{"formula": "interstitial H near the interface of amorphous HfO2 on monolayer MoS2", "case": "0.4 Å into the monolayer MoS2 from interface 2, bonded to 1 O at charge +1, bonded to 1 Hf at charge -1", "xc": "HSE06+D3(BJ)", "remark": "one site in one model; a metastable level; this method missed its lab check; includes rebonding", "vertical 0→-1 CTL above the VBM of 1L MoS2 [eV]": 2.12, "structural relaxation energy after vertical charging, q = 0 to q = -1 [eV]": 0.36, "vertical -1→0 CTL above the VBM of 1L MoS2 [eV]": 0.46, "structural relaxation energy after vertical charging, q = -1 to q = 0 [eV]": 1.30, "mass-weighted displacement ΔQ between charge states 0 and -1 [amu^½ Å]": 6.2}